First-principles data

## orthorhombic TlOBr in Pmmn
r2SCAN with spin-orbit coupling results
E_inv (r2SCAN, negative for inverted bands): 1.08 eV

## hexagonal KSrBi in P6_3/mmc
r2SCAN with spin-orbit coupling results
E_inv (r2SCAN, negative for inverted bands): 0.13 eV

## rhombohedral K2AgSb in R3m
r2SCAN with spin-orbit coupling results
E_inv (r2SCAN, negative for inverted bands): 0.22 eV

## cubic Ca3PbS in Pm-3m
r2SCAN with spin-orbit coupling results
E_inv (r2SCAN, negative for inverted bands): -0.13 eV

## cubic RaPbO3 in Pm-3m
r2SCAN with spin-orbit coupling results
E_inv (r2SCAN, negative for inverted bands): -1.29 eV

## Bi2SnSe4 in R-3m
r2SCAN with spin-orbit coupling results
E_inv (r2SCAN, negative for inverted bands): 0.11 eV

## β-SnSe in Cmcm
r2SCAN with spin-orbit coupling results
E_inv (r2SCAN, negative for inverted bands): 1.44 eV

## rhombohedral Na4SrBi2 in R-3m
r2SCAN with spin-orbit coupling results
E_inv (r2SCAN, negative for inverted bands): 0.12 eV

## tetragonal Li2HgGeTe4 in I-42m
r2SCAN with spin-orbit coupling results
E_inv (r2SCAN, negative for inverted bands): 0.04 eV

## Tl2GeSe2 in R-3m
r2SCAN with spin-orbit coupling results
E_inv (r2SCAN, negative for inverted bands): 0.24 eV

## tetragonal CsGaPb2 in P4/mmm
r2SCAN with spin-orbit coupling results
E_inv (r2SCAN, negative for inverted bands): 0.48 eV

## trigonal BaInGeH in P3m1
r2SCAN with spin-orbit coupling results
E_inv (r2SCAN, negative for inverted bands): 0.53 eV